Simulation summary

According to HSE06, H interstitial at the NiSi₂(110)/Si(110) interface (1.59·10¹⁴ at./cm²) (remark: another sort of site lies lower; an idealized interface; the same calculation in r2SCAN failed its lab check) has an interstitial energy in the silicon interior with respect to the main interface site of 1.24 eV, a ΔE_site (Si-substitutional, at interface, main interface site = 0) of -0.19 eV, an E(interstitial at interface) − E(main interface site) of 0.00 eV and an interstitial energy in the NiSi₂ interior with respect to the main interface site of 1.11 eV.

At the r²SCAN+rVV10 level, orthorhombic TaNi₃ (010) on tetragonal LaOF (100) shows a closest atomic contact across the interface of 1.94 Å and an interfacial dipole energy of 2.51 eV.

At the r²SCAN+rVV10 level, monoclinic CuAl (001) on cubic HfRu (111) shows a work per unit area to separate the interface into two free surfaces of 4.50 J m⁻², a closest atomic contact across the interface of 2.46 Å and a CPD of -0.28 eV.

According to r²SCAN+rVV10, Cr (110) in contact with layered boron nitride-structured BN (0001) (remark: this method failed its lab check) has a reversible work per unit area to separate the interface into two free surfaces of 0.29 J m⁻², an adhesion energy Wad (capped at twice the metal's surface energy) of 0.29 J m⁻² and a Young contact angle θY of 155 °.

According to r²SCAN, amorphous Al₂O₃ with a crystalline Ta₃Pt overlayer, with 2 O/nm² at the interface (remark: a learned potential made the glass) has a vacuum work function of the electrode cleaved from the insulator of 4.694 eV and a work per unit area to separate the interface without relaxation of 3.019 J m⁻².

At the HSE06 + spin-orbit coupling level, the AlN/Al₀.₇₅In₀.₂₅N heterojunction, (0001) orientation, at the in-plane lattice constant of GaN shows a conduction band offset of the second layer with respect to the first layer of -1.255 eV, a computed band gap Eg of the first layer of 5.080 eV and a computed band gap Eg of the second layer of 3.569 eV.

At the r²SCAN+rVV10 with HSE06 band edges level, C2/m TaTe2(20-1) on P41212 TeO2(100) (remark: this method failed a lab check: a barrier's change between two metals on one substrate) shows a φBn of 2.57 eV and a φBp of 1.56 eV.

At the r²SCAN+rVV10 with HSE06 band edges level, F-43m GaP(110) on Fm-3m LaN(100) shows a valence band offset of the film with respect to the substrate of -0.02 eV and a conduction band offset of the film with respect to the substrate of 1.55 eV.

At the r²SCAN level, amorphous Al₂O₃ with a crystalline Rh overlayer, with 2 O/nm² at the interface (remark: a learned potential made the glass; this method failed its lab check) shows an effective work function of 5.263 eV.

At the r²SCAN+rVV10 level, Cmcm YGe(010) on Pnnm In4Se3(010) shows a closest atomic contact across the interface of 2.92 Å and an interfacial dipole energy of -1.47 eV.

At the r²SCAN with HSE06 band edges level, amorphous ZrO₂ with a crystalline ReW overlayer, with 4.5 O/nm² at the interface (remark: a learned potential made the glass; doubtful) shows a φBp of 3.522 eV.

According to r²SCAN+rVV10, a vertical ZrS₂/WSe₂ heterostructure of monolayers has a binding energy per unit area of 15.66 meV Å⁻², a van der Waals gap of 3.374 Å and an interface dipole potential step of 0.125 eV.

According to HSE06 + spin-orbit coupling, the Mg₀.₈₇₅Hg₀.₁₂₅S/Hg₀.₃₁₂₅Zn₀.₁₈₇₅Cd₀.₅S heterojunction, (001) orientation, at the in-plane lattice constant of GaAs has a conduction band offset of the second layer with respect to the first layer of -1.041 eV, a valence band offset of the first layer with respect to the second layer of -0.763 eV, a computed band gap Eg of the first layer of 3.415 eV and a computed band gap Eg of the second layer of 1.611 eV.

According to a dielectric-dependent hybrid + spin-orbit coupling, KTa0.5Sb0.5O3/PbZr0.5Ti0.5O3 on KNbO3(001) has a valence band offset of the first layer with respect to the second layer of -1.412 eV, a computed band gap Eg of the first layer of 4.916 eV and a computed band gap Eg of the second layer of 3.136 eV.

According to r²SCAN+rVV10, tetragonal Hf₃Te₂ (001) on cubic BaF₂ (111) (remark: this method failed a lab check: work of separation) has a work per unit area to separate the interface into two free surfaces of 0.29 J m⁻².

At the r²SCAN+rVV10 level, cubic Nb (110) on monoclinic LaTaO₄ (100) (remark: this method failed a lab check: work of separation) shows a work per unit area to separate the interface into two free surfaces of 1.51 J m⁻².